Calculated properties

A Zn atom (neighbours O at 1.97, 2.00 and 2.03 Å; H at 1.66 Å; nearest metal Zn at 2.80 Å; 1.66 Å from the defect) at interstitial H (charge -1; as H on metal; nearest metals Zn at 1.7 Å, Zn at 1.8 Å, Ga at 3.3 Å, In at 3.5 Å and In at 3.6 Å) in underdense amorphous InGaZnO4 of density 5.24 g/cm³ was studied in r2SCAN ΔSCF (remark: not checked against measurements; a learned potential made the glass; usually not the lowest form at this charge; includes a lasting rearrangement of the glass; without the cell's charged background, about 0.2 eV higher per unit of positive charge), where its core-level Zn 2p binding-energy shift (relative to its element's mean in the defect-free film) equals 0.28 eV.